B3LYP predicts that CaCl2I2Rb2 (I4/mmm, tetragonal) has a calculated minimum vertical band gap of 5.525 eV.